DFT results

Ga2AlBP4 (P3m1, trigonal); PBEsol; frequency of the lowest Γ-point optical mode (negative values denote imaginary frequencies) 66.93 1/cm
Ba2Zn2AsSbF2 (P4mm, tetragonal), -1.5% uniaxial strain along [100], other dimensions held; PET-MAD-S 1.6 (machine-learned potential); frequency of the lowest Γ-point optical mode (negative values denote imaginary frequencies) 65.91 1/cm
TlAsF6 (R-3), -3% biaxial strain in the (11-20) plane; HSE06; calculated band gap 6.00 eV
ScGaN2 (R-3m, rhombohedral), +1% uniaxial strain along [0001]; PBEsol; strain energy per atom 1.191 meV atom⁻¹; uniaxial stress (+ tensile, − compressive) 3.900 GPa